Simulation summary

V2W6CN7 [P3m1], P substituting for N (site 7 of 7), 4.76% P by PBEsol+DMFT → maximum dynamically screened moment of a d shell in the paramagnetic state 0.204 μ_B, maximum instantaneous local moment of a d shell 1.760 μ_B
rhombohedral NiMnF6 [R-3, #148] by PBEsol+DMFT → maximum dynamically screened moment of a d shell in the paramagnetic state 2.956 μ_B, maximum instantaneous local moment of a d shell 3.080 μ_B
cubic AlCo2Mn [Fm-3m, #225], Ni_Co center, 12.5% Ni substitution by PBEsol+DMFT → maximum dynamically screened moment of a d shell in the paramagnetic state 3.241 μ_B, maximum instantaneous local moment of a d shell 3.462 μ_B
trigonal Sr3Ga3Ge2NbO14 [P321, #150], Co_Ga center, sublattice concentration 1/6 by PBEsol+DMFT → maximum dynamically screened moment of a d shell in the paramagnetic state 3.691 μ_B, maximum instantaneous local moment of a d shell 3.727 μ_B
cubic Ga3AlMn4Ir4Fe4 [P-43m, #215] by PBEsol+DMFT → maximum dynamically screened moment of a d shell in the paramagnetic state 2.835 μ_B, maximum instantaneous local moment of a d shell 3.196 μ_B
orthorhombic FeBiO3 by PBEsol+DMFT (remark: not the ground state) → maximum dynamically screened moment of a d shell in the paramagnetic state 4.695 μ_B, maximum instantaneous local moment of a d shell 4.723 μ_B
rhombohedral Zr3O [R-3c, #167], Pd_Zr center, sublattice concentration 1/24 by PBEsol+DMFT → maximum dynamically screened moment of a d shell in the paramagnetic state 0.031 μ_B, maximum instantaneous local moment of a d shell 0.805 μ_B
2H-CuScO2, Cr_Sc center, 25% Cr substitution by PBEsol+DMFT → maximum dynamically screened moment of a d shell in the paramagnetic state 2.971 μ_B, maximum instantaneous local moment of a d shell 3.101 μ_B